Simulation summary

G₀W₀@r2SCAN + r2SCAN relaxation energies predicts that Ta in an interstitial position (Ta_{i}) in ordered Hf0.5Zr0.5O2 in #2 (alloy with an ordered atomic arrangement) (remark: a lower state may be missing; spin-orbit coupling matters here, and is left out; less sure for a partly filled d or f shell; the host's gap may be too narrow; not converged with the cell's size; not checked against measurements) has an E(−/0) - E_VBM of 4.96 eV.

LAK on r2SCAN geometries gives a Zn atom (bonded to 4 O; 3.89 Å from the defect) at interstitial H (charge +1; as a hydroxyl; nearest metals Zn at 2.4 Å, Zn at 2.5 Å, Ga at 2.6 Å, Zn at 2.7 Å and Ga at 3.4 Å) in amorphous gallium-zinc oxide (1:2 Ga:Zn) (remark: such values missed their lab check; a learned potential made the glass; includes a lasting rearrangement of the glass) a ⁶⁷Zn NMR quadrupolar coupling parameter C_Q of -18.6 MHz.

LC-ωPBE-D3(BJ)/SMD//B3LYP-D4 gives the Si–N bond-breaking reaction between H3PO4 and SiF2-NH in the Si3N4 model ring SiF2NH(SiH2NH)3 under aqueous conditions (plus 3 explicit H2O, etchant conc. 1 M, proceeding associatively) (remark: this method missed its lab check; the change with temperature is unreliable; ωB97M-V's Si-N barriers are far below those from measured etch rates) a base-10 logarithm of the per-bond Eyring rate in s⁻¹ at 80 °C and an etchant concentration of 1 mol L⁻¹ of 4.4 and a base-10 logarithm of the per-bond Eyring rate in s⁻¹ at 160 °C and an etchant concentration of 1 mol L⁻¹ of 3.9.

r2SCAN predicts that Mg on Ga's site next to a vacancy of Ga in wurtzite GaN in P63mc (net spin 3 μB at charge -1 and 2 μB at charge -2) (remark: the spin is unsure; the pair isn't bound at some charges) has a mass-weighted lattice relaxation ΔQ between the -1 and -2 charge states of 1.28 amu^½ Å and a maximum atomic displacement between charge states -1 and -2 of 0.07 angstrom.

r2SCAN predicts that vanadium interstitial in amorphous Si3N4 (q = 0, mean over supercells) (remark: a learned potential made the glass; the guest binds to a flaw of the glass in some cells) has a V Bader charge, initial configuration of migration of 1.36 e, a net spin moment at the initial site of the migration path of 2.5 μB, a V nearest-neighbor distance before migration of 2.06 angstrom and an initial-state strain energy of the glass matrix for migration of 4.19 eV.

a mean-field microkinetic model on RPBE//rev-vdW-DF2 (worse than guessing on published processes) predicts that thermal ALD of TiSi with TiCl4 precursor followed by SiH2I2 co-reactant on TiSi(210) (Si termination, cell with b < c < a) (doses: 10 Pa for 2 s then 100 Pa for 10 s, with 5 s purges) (remark: this model missed its lab check; some by-products' volatility is assumed; no growth of TiSi; that may be false, as this functional puts deposition too far uphill) has a net GPC (Si, 100 °C) of 0.00 atoms/nm², a net GPC (Ti, 100 °C) of 0.00 atoms/nm², a net GPC (Si, 200 °C) of 0.00 atoms/nm², a net GPC (Ti, 200 °C) of 0.00 atoms/nm², a net GPC (Si, 300 °C) of 0.00 atoms/nm² and a net GPC (Ti, 300 °C) of 0.00 atoms/nm².

HSE06 on r2SCAN geometries predicts that an O atom (neighbours In at 2.06 Å (which has 6 O), Zn at 2.12 Å (5 O), Zn at 2.17 Å (5 O), In at 2.19 Å (4 O); H at 2.17 Å; 2.17 Å from the defect) at an O vacancy with one H 2.3 Å away (charge -1; as H on metal; the missing O was bonded to 3 In and 1 Ga; the metals nearest to the vacant site are Ga at 1.8 Å, In at 2.1 Å, In at 2.3 Å, In at 2.7 Å and Zn at 3.0 Å) in amorphous phase of In-Ga-Zn-O with 3:1:2 cation stoichiometry (remark: such values missed their lab check; a learned potential made the glass; the structure isn't a minimum in HSE06; it may ionize in a larger cell; metals trap two of the electrons, and in HSE06 such forms are almost never as stable as charge +1; the sign means little, as η is near 1) has a ¹⁷O C_Q of -3.18 MHz and a quadrupolar asymmetry of 0.90.

r2SCAN with a full core hole predicts that an O atom (neighbours Ga at 1.85 Å (which has 5 O), Ga at 1.90 Å (5 O), Ga at 1.91 Å (5 O)) in amorphous InGaZnO4 of low density (4.75 g/cm³) (defect-free, quenched sample 5, 1 eV broadening, energy scale calibrated to ZnO's measured peak) (remark: not checked against measurements; a learned potential made the glass) has an oxygen K-edge photoabsorption cross section at peak 1 of 3 of 1.25 Mb, a σ_peak (O K-edge, 2nd of 3 peaks) of 0.94 Mb and an oxygen K-edge X-ray absorption cross section at peak 3 of 3 of 0.48 Mb.

r2SCAN+rVV10//rev-vdW-DF2 predicts that CH3C(CH2)C(CH3)CH3/RuAl(110) with mixed Al/Ru termination (remark: the same calculation in rev-vdW-DF2 missed its lab check; the slab's lower magnetic state isn't used) has a ΔE_form (ref. CH4(g) and H2(g)) of 3.76 eV.

r2SCAN on HSE06 geometries predicts that the complex formed by F substituting for O and Li substituting for Ga (F_{O}–Li_{Ga}) in β-Ga2O3 (charge +2, spin 3/2, on the Ga site with 4 O at a mean 1.84 Å and the O site with 4 Ga at a mean 2.01 Å, about Cs symmetry, nucleus: Ga with 6 O at 1.93 to 2.06 Å, 2.02 Å from the atom with the most spin, mean of 2 alike) (remark: the ground state is unsure; the isotropic part lacks core polarization; in a test radical the isotropic part was over 25% off the all-electron value) has an A_iso(⁶⁹Ga) of -22.4 MHz and a ⁶⁹Ga anisotropic hyperfine parameter b (A∥ = a + 2b) of -0.29 MHz.

optB88-vdW//rev-vdW-DF2 gives the reaction SiH3CH3* → CH3* + SiH3* on Co/Si-terminated CoSi(100) precovered with 0.6 iPr-dad per nm² (1.56 nm² cell, iPr-dad: 1,4-diisopropyl-1,4-diazabutadiene) (remark: the same calculation in rev-vdW-DF2 missed its lab check on clean surfaces' barriers; an adsorbed state may be short-lived; it may split as it lands; the barrier may be too high, as the path starts above the reactants' lowest state) an activation energy (Ea) relative to the adsorbed reactant state of 1.14 eV.

r2SCAN on r2SCAN+rVV10 geometries predicts that a surface Al atom (bonded to F, H and 4 O; 1.8 Å below the adsorbate-free surface's top heavy atom) beside intact adsorbed SiHMe3 on amorphous Al2O3 surface with F at an areal density of 7.2 atoms/nm² (θ = 0.90 nm⁻²) (remark: one small patch, and a learned potential made the glass; the surface is metastable, as it has a lower form) has an Al Bader charge (ground state) of 2.51 e and a Q_Bader of Al (final state, incl. core-hole charge) of 2.90 e.

HSE06 on r2SCAN geometries predicts that a Zn atom (bonded to 4 O; to 5 O without the defect; 2.61 Å from the defect) at an O vacancy (charge 0; the missing O was bonded to 1 Ga and 3 Zn; nearest metals Zn at 1.5 Å, Ga at 2.2 Å, Zn at 2.4 Å, Zn at 2.6 Å and Ga at 3.1 Å) in amorphous In-Ga-Zn oxide (In:Ga:Zn = 1:3:6) (remark: such values missed their lab check; a learned potential made the glass; it may ionize in a larger cell) has a ⁶⁷Zn NMR quadrupolar coupling parameter C_Q of 30.4 MHz.

r2SCAN+rVV10 predicts that the band of the antisymmetric deformation of CH3 bonded to Si (4 modes per cell) at the reacting site after the step O-H* + SiMe3(NEt2) → O-SiMe2(NEt2)* + CH4 on a-SiO2 with 4.1 surface OH sites per nm² (lateral cell size 1.5 nm²) (remark: not checked against measurements; one small patch, and a learned potential made the glass; the product may have lower forms) has an absolute IR intensity A per cell (E-field perpendicular to the surface) of 7.1 km/mol.

r2SCAN on HSE06 geometries gives the complex formed by an Au substitutional and a Sn substitutional (Au_{Si}–Sn_{Si}) in diamond cubic Si in #227 (charge 0, spin 1/2, about Cs symmetry, nucleus: Si with 3 Si at 2.32 to 2.36 Å and 1 Au at 2.36 Å, 4.13 Å from the atom with the most spin) a net spin within the atom's Voronoi cell of -0.006 electrons.

RPBE on r2SCAN geometries predicts that Rh migration by the interstitial mechanism in Ni3Si in Pm-3m (remark: not checked against measurements) has a migration energy in the (010) plane of 1.09 eV, a migration barrier in all three dimensions of 1.28 eV and a solution energy at the highest saddle point, relative to bulk Rh of 4.28 eV.